| crystal | symmetry | case | method | remark | result |
|---|---|---|---|---|---|
| cubic SrHfO3 | Pm-3m, no. 221 | - | DFT-PBEsol | - | volume 13.7 Å³ per atom |
| hexagonal NiAs | P6_3/mmc, no. 194 | started as wurtzite | DFT-PBE | - | energy relative to the P63/mmc structure 254.0 meV/atom |
| FeBr2 | - | 2D sheet | hybrid DFT (HSE06) | doubtful: the run may have ended in a false, metastable or unconverged electronic or spin state | theoretical band gap 0.00 eV |
| tetragonal Ca3Ga2O5Cl2 | I4/mmm, no. 139 | - | PBE+D3 | - | electron effective mass 0.39 electron masses |
| hexagonal ordered Ge0.75Si0.25 | P-6m2, no. 187 | -3% uniaxial strain along [0001] | Tersoff (force field) | - | energy relative to the unstrained cell 10.30 meV/atom; uniaxial stress, positive in tension -4.975 GPa |
| cristobalite-type BPO4 | I-4 | +2.25% biaxial strain in the (001) plane, other dimensions held | r2SCAN+D3(BJ) | - | energy relative to the unstrained cell 2.187 meV/atom; mean in-plane stress, positive in tension 2.560 GPa |
| trigonal CaMn2SbBi | P3m1, no. 156 | - | DFT-PBEsol | - | theoretical band gap 0.00 eV |
| Ba2Fe2OS2F2 | I4/mmm | - | DFT-PBE | doubtful: it includes the strain energy of another functional's geometry | formation energy -1.98 eV per atom |
| WMoS4 | P-3m1 | +1% biaxial strain in the (0001) plane | GFN1-xTB (tight binding) | doubtful: it relaxed to a cell whose proportions differ from the given one's by over 8% | energy relative to the unstrained cell 2.278 meV/atom; mean in-plane stress, positive in tension 2.064 GPa |
| β-Ge3N4 | - | +0.75% uniaxial strain along [1-100] | B3LYP | - | theoretical smallest direct gap 3.999 eV |
| ZnSb | Pbca | on the lattice of CdSb | DFT (LDA) | - | mean distance to the nearest neighbour 2.737 Å; mean distance from the Zn site to its 5 nearest neighbours 2.819 Å |
| CaTiCo10 | P6/mmm | -3% biaxial strain in the (0001) plane | DFT-PBE | doubtful | lattice constant a 4.630 Å; lattice constant c 8.119 Å; density 7.460 g/cm³; mean distance to the nearest neighbour 2.413 Å; shortest distance from Ca to its first shell of neighbours 2.673 Å; longest distance from Ca to its first shell of neighbours 2.673 Å |